LDA run on rhombohedral Bi [R-3m], +4.5% shear strain between [1-100] and [0001] (remark: doubtful: the k-mesh, or the interpolation on it, may be too coarse) finished: density of states within about 0.2 eV of the Fermi level = 0.069 states/eV per atom